Simulation summary

1. (101)-oriented alpha-cristobalite SiO2 with 4.9 Q3 Si-OH surface sites per nm², band of the bend of OH bonded to Si (mixed with the Si-O stretch of OH bonded to Si; the lower in wavenumber of 2 such; one mode per cell) at the reacting site before the step O-HfCl3* + iPrOH → O-HfCl2(OiPr)* + HCl (earlier: HfCl4 binds at O-H and loses Cl as HCl), 1.6 nm² surface cell: r²SCAN+rVV10 (remark: not checked against measurements) surface-normal component of the infrared intensity per cell 98 km/mol
2. Si(100)-(2×1)-H phase with all dimers doubly occupied as H–Si–Si–H, band of the bend of CH bonded to two C and Ru (mixed with the C-C stretch of CH bonded to two C and Ru; the 2nd highest in wavenumber of 5 such; 2 modes per cell) at the reacting site after the step Si-H* + Ru(EtCp)(dmpd) → Si-Ru(EtCp)* + Hdmpd (dmpd = 2,4-dimethylpentadienyl), 1.2 nm² surface cell: GGA-PBEsol (remark: not checked against measurements; the product may have lower forms) surface-normal component of the infrared intensity per cell 0.1 km/mol